Calculated properties

When B on Si's site next to interstitial C in diamond cubic Si (Fd-3m) (charge -1, atom: C with 1 B at 1.48 Å and 2 Si at 1.83 Å, part of the defect) is calculated with HSE06 ΔSCF on r2SCAN geometries (remark: such values missed their lab check; one k-point can split like atoms by about 0.3 eV), the ΔE_B(C 1s) relative to C_Si (q = 0) is -2.96 eV.
We ran RPBE ΔSCF on r2SCAN+rVV10 geometries on a C atom (in C5H7O; bonded to 2 C, and to Ta of the surface) of reacted acetylacetone (enol) (split into C5H7O (on Ta) and OH (on Ta)) on distorted cubic TaN(100) without adsorbates (θ = 0.65 nm⁻²) (remark: not checked against measurements; the thin slab distorts; the surface is metastable, as it has a lower form; the slab is probably too thin, so it may be 0.4 eV off; other products may be lower) and found that its core-level C 1s binding-energy shift (relative to C bonded to O and 2 C in gaseous Hacac, 1.31, 1.38 and 1.49 Å from its heavy neighbours, after adding the adsorbate-free surface's work function) is -6.72 eV.
When a C atom (bonded to 3 H and O) of intact adsorbed MeOH on bare RuAl (110) substrate (θ = 1.00 nm⁻²) is calculated with RPBE ΔSCF on r2SCAN+rVV10 geometries (remark: not checked against measurements), the core-level C 1s binding-energy shift (relative to C bonded to 3 H and O in gaseous MeOH, after adding the adsorbate-free surface's work function) is -1.34 eV.
When a pair made of a carbon atom occupying a silicon lattice site and an oxygen vacancy (CSi–VO) in alpha-quartz silica (No. 154) (charge -2, atom: C with 2 O at 1.42 to 1.45 Å and 1 Si at 1.82 Å, part of the defect) is calculated with r2SCAN ΔSCF (remark: such values missed their lab check), the ΔE_B(C 1s) relative to C_Si (q = 0) is -8.88 eV, the initial-state component of the C 1s XPS chemical shift, referenced to carbon substituting for silicon in the 0 charge state is -7.81 eV and the final-state component of the C 1s CLS (vs. C_Si with q = 0) is -1.07 eV.
We ran r2SCAN ΔSCF on r2SCAN+rVV10 geometries on a C atom (in C9H17N2Zr; bonded to 3 H and N; one of 4 alike) of the adsorbed product of the step O-H* + ZrCp(NMe2)3 → O-Zr(C5H5)(NMe2)2* + HNMe2 on hydroxylated α-Al2O3(0001) (15.3 bridging OH/nm²) (θ = 0.73 nm⁻²) (remark: not checked against measurements; the product may have lower forms) and found that its C 1s core-level shift relative to C bonded to 3 H and N in gas-phase ZrCp(NMe2)3 is -1.53 eV, its initial-state part of the C 1s shift (relative to C bonded to 3 H and N in gaseous ZrCp(NMe2)3) is -0.71 eV and its final-state (screening) part of the C 1s shift (relative to C bonded to 3 H and N in gaseous ZrCp(NMe2)3) is -0.82 eV.
When a C atom (bonded to H and C, and to Si and Co of the surface; one of 2 alike) of intact adsorbed C2H2 on adsorbate-free CoSi2(111) cut to expose an intact Si-Co-Si sandwich layer (θ = 0.91 nm⁻²) is calculated with PBEsol ΔSCF on r2SCAN+rVV10 geometries (remark: not checked against measurements), the C 1s binding energy shift vs. C bound to H and C in gaseous C2H2, after adding the work function of the adsorbate-free surface is -2.72 eV.
When a C atom (bonded to 2 O and C) of intact adsorbed tBuCOOH on bare Ru(0001) (coverage 0.99 per nm²) is calculated with r2SCAN ΔSCF on r2SCAN+rVV10 geometries (remark: not checked against measurements), the core-level C 1s binding-energy shift (relative to C bonded to 2 O and C in gaseous tBuCOOH, after adding the adsorbate-free surface's work function) is -2.14 eV, the initial-state part of the C 1s shift (relative to C bonded to 2 O and C in gaseous tBuCOOH, after adding the adsorbate-free surface's work function) is 1.64 eV and the final-state (screening) part of the C 1s shift (relative to C bonded to 2 O and C in gaseous tBuCOOH, after adding the adsorbate-free surface's work function) is -3.78 eV.
When a C atom (bonded to 2 H, N and C, and to Hf of the surface) of intact adsorbed Hf(NEtMe)4 on clean m-HfO2(-111) (θ = 0.76 nm⁻²) is calculated with r2SCAN ΔSCF on r2SCAN+rVV10 geometries (remark: not checked against measurements), the C 1s binding energy shift relative to C bonded to 2 H, N and C in gas-phase Hf(NEtMe)4 is 0.07 eV, the initial-state part of the C 1s shift (relative to C bonded to 2 H, N and C in gaseous Hf(NEtMe)4) is 1.49 eV and the final-state (screening) part of the C 1s shift (relative to C bonded to 2 H, N and C in gaseous Hf(NEtMe)4) is -1.42 eV.
When a sulfur atom occupying a carbon lattice site (SC) in 4H-silicon carbide (No. 186) (4H polytype, charge +2, on the C site with 4 Si at 1.88 to 1.90 Å, atom: C with 4 Si at 1.83 to 1.91 Å, 3.1 Å from the defect) is calculated with HSE06 ΔSCF on r2SCAN geometries (remark: such values missed their lab check), the C 1s core-level shift relative to the same site in the perfect crystal is 0.95 eV and the C 1s XPS chemical shift vs. the mean of all carbon sites in the defect-free crystal is 0.92 eV.
We ran RPBE ΔSCF on r2SCAN+rVV10 geometries on a C atom (bonded to 3 F and C) of intact adsorbed CF3COOH on bare NiAl (110) substrate (θ = 1.08 nm⁻²) (remark: not checked against measurements) and found that its work-function-corrected C 1s BE shift (adsorbate-free surface Φ added) relative to C bonded to 3 F and C in gas-phase CF3COOH is -2.90 eV.
We ran r2SCAN ΔSCF on r2SCAN+rVV10 geometries on a C atom (bonded to 3 H and P; one of 3 alike) of intact adsorbed PMe3 on clean Cu(111) (θ = 1.14 nm⁻²) (remark: not checked against measurements; the hole is probably overscreened in this small cell) and found that its core-level C 1s binding-energy shift (relative to C bonded to 3 H and P in gaseous PMe3, after adding the adsorbate-free surface's work function) is -0.50 eV and its final-state (screening) part of the C 1s shift (relative to C bonded to 3 H and P in gaseous PMe3, after adding the adsorbate-free surface's work function) is -2.07 eV.
When a C atom (in C2H4; bonded to 2 H and C, and to 2 Mo of the surface) of the adsorbed product of the step Et* → CH2=CH2* + H* (earlier: Et is adsorbed alone) on clean Mo(110) (θ = 0.89 nm⁻²) is calculated with RPBE ΔSCF on r2SCAN+rVV10 geometries (remark: not checked against measurements; the product may have lower forms), the work-function-corrected C 1s BE shift (adsorbate-free surface Φ added) relative to C bonded to 3 H and C in gas-phase C2H6 is -2.23 eV.
We ran r2SCAN ΔSCF on HSE06 geometries on a C atom (bonded to 4 Si at 1.74 to 1.85 Å; 2.2 Å from the defect's centre; 1.8 Å into the 4H-SiC from the interface at the Si face (0001) of 4H-SiC) at a C dangling bond (backed by three Si, a C adatom over a second-layer C) (charge 0; spin moment 1 μB; 0.4 Å into the amorphous SiO2 from the interface at the Si face (0001) of 4H-SiC) in a stack of nitrided SiO2 on the 4H-SiC{0001} faces (remark: atoms' shifts narrowly missed their lab check; one small model of the interface; the mean of any spin-split line) and found that its C 1s CLS vs. the same atom with the defect absent is 0.26 eV.
We ran HSE06 ΔSCF on r2SCAN+rVV10 geometries on a C atom (in C6H15O3Si; bonded to 2 H, O and C; one of 3 alike) of the adsorbed product of the step N-H* + Si(OEt)4 → N-Si(OEt)3* + EtOH on β-Si3N4(0001) (6.0 NH2/nm², 6.0 NH/nm²) (θ = 0.67 nm⁻²) (remark: not checked against measurements; the product may have lower forms) and found that its core-level C 1s binding-energy shift (relative to C bonded to 2 H, O and C in gaseous Si(OEt)4) is -1.07 eV.
When a C atom (bonded to 3 H and C; 2.1 Å above the adsorbate-free surface's top heavy atom) of intact adsorbed InEt3 on bare a-InGaZnO4 (θ = 0.86 nm⁻²) is calculated with HSE06 ΔSCF on r2SCAN+rVV10 geometries (remark: not checked against measurements; one small patch, and a learned potential made the glass; at best metastable, as a reacted form is lower), the core-level C 1s binding-energy shift (relative to C bonded to 3 H and C in gaseous InEt3) is -0.20 eV.
We ran r2SCAN ΔSCF on r2SCAN+rVV10 geometries on a C atom (in C4HF5; bonded to H and 2 C) of reacted hexafluorobutadiene (split into C4HF5 (with H from the slab, on N) and F (with no bond to the surface)) on AlN(0001) with 75% NH2 and 25% NH3 on the top-layer Al sites (θ = 1.00 nm⁻²) (remark: not checked against measurements; the slab has an unscreened polarization field; other products may be lower) and found that its core-level C 1s binding-energy shift (relative to C bonded to 2 C and F in gaseous C4F6) is -5.40 eV, its initial-state part of the C 1s shift (relative to C bonded to 2 C and F in gaseous C4F6) is -4.05 eV and its final-state (screening) part of the C 1s shift (relative to C bonded to 2 C and F in gaseous C4F6) is -1.35 eV.
When a C atom (bonded to 2 H and 2 C) of intact adsorbed EtCOOH on bare Ir(111) (coverage 0.98 per nm²) is calculated with PBEsol ΔSCF on r2SCAN+rVV10 geometries (remark: not checked against measurements; the hole is probably overscreened in this small cell; a charge-transfer final state, so the main line may lie higher), the core-level C 1s binding-energy shift (relative to C bonded to 2 H and 2 C in gaseous EtCOOH, after adding the adsorbate-free surface's work function) is -0.27 eV.
When a C atom (bonded to H and C, and to 2 Rh of the surface; one of 2 alike) of intact adsorbed C2H2 on clean Rh(111) (θ = 1.01 nm⁻²) is calculated with PBEsol ΔSCF on r2SCAN+rVV10 geometries (remark: not checked against measurements), the C 1s binding energy shift vs. C bound to H and C in gaseous C2H2, after adding the work function of the adsorbate-free surface is -2.52 eV.
When a C atom (in C8H10O2Ru; bonded to 2 H, C and Ru; one of 2 alike) of the adsorbed product of the step Ru(dmbd)(CO)3 → Ru(dmbd)(CO)2* + CO* (dmbd = 2,3-dimethylbutadiene) on clean Ta(110) (θ = 0.81 nm⁻²) is calculated with RPBE ΔSCF on r2SCAN+rVV10 geometries (remark: not checked against measurements; the product may have lower forms), the core-level C 1s binding-energy shift (relative to C bonded to 2 H, C and Ru in gaseous Ru(dmbd)(CO)3, after adding the adsorbate-free surface's work function) is -1.42 eV.
We ran PBEsol ΔSCF on r2SCAN+rVV10 geometries on a C atom (in C6H5CoO; bonded to O and Co, and to 3 W of the surface) of reacted CoCp(CO)2 (split into C6H5CoO (on W) and CO (on W)) on clean W(110) (θ = 0.88 nm⁻²) (remark: not checked against measurements; other products may be lower) and found that its C 1s CLS (ref. C bonded to O and Co in gaseous Co(C5H5)(CO)2, work function of the adsorbate-free surface added) is -3.35 eV.
When a C atom (in CO; bonded to O, and to Al of the surface) of the adsorbed product of the step Mo(CO)6 → Mo(CO)5* + CO* on clean Al(111) (θ = 0.91 nm⁻²) is calculated with RPBE ΔSCF on r2SCAN+rVV10 geometries (remark: not checked against measurements; the product may have lower forms), the chemical shift ΔE_b of the C 1s photoelectron line after adding the work function of the surface without adsorbates, taking C attached to O and Mo in gas-phase Mo hexacarbonyl as zero is -3.46 eV.
We ran PBEsol ΔSCF on r2SCAN geometries on C on O's site next to C on O's site in HfZrO4 (Pc) (polar orthorhombic phase, Hf and Zr in alternate (001) planes, charge +2, on the O site with 2 Hf at 2.04 to 2.13 Å and 1 Zr at 2.17 Å and the O site with 2 Hf at 2.04 to 2.14 Å and 1 Zr at 2.17 Å, atom: C with 1 C at 1.25 Å, 2 Hf at 2.29 to 2.45 Å and 1 Zr at 2.42 Å, part of the defect) (remark: such values missed their lab check) and found that its ΔE_B(C 1s) relative to C_O (q = -2) is 3.82 eV.
When C on As's site next to interstitial H in CuAu-I ordered InGaAs2 (P-4m2) (In and Ga in alternate (001) planes (the real alloy is mostly random), charge 0, atom: C with 1 H at 1.11 Å, 1 Ga at 2.00 Å and 2 In at 2.22 to 2.23 Å, part of the defect) is calculated with r2SCAN ΔSCF (remark: such values missed their lab check; one k-point can split like atoms by about 0.3 eV), the ΔE_B(C 1s) relative to C_As (q = -1) is 0.11 eV, the initial-state component of the C 1s XPS chemical shift, referenced to carbon substituting for arsenic in the -1 charge state is -0.18 eV and the final-state component of the C 1s CLS (vs. C_As with q = -1) is 0.29 eV.